Calculated properties

Formula & System & Method & Remark & ¹⁷O quadrupole coupling constant (C_Q) [MHz] \\
\hline
amorphous In-Zn oxide (In:Zn = 1:1) & O atom (bonded to 2 In and 2 Zn; 3.98 Å from the defect) at an O vacancy holding two H (charge 0; as two H on metals; the missing O was bonded to 4 In; nearest metals In at 2.1 Å, In at 2.2 Å, In at 2.2 Å, In at 2.3 Å and Zn at 3.5 Å) & LAK on r2SCAN geometries & such values missed their lab check; a learned potential made the glass & 2.64 \\